Calculated properties

We ran WC on SrSnNb2O6 [No. 160] (external pressure of 4 GPa) and found that its density of states within about 0.2 eV of the Fermi energy is 0.202 states/eV per atom.
When Ni2Cu4Al [R3m] is calculated with PBEsol, the density of states within about 0.2 eV of the Fermi energy is 0.649 states/eV per atom and the max. atomic spin moment m_s is 0.274 μ_B.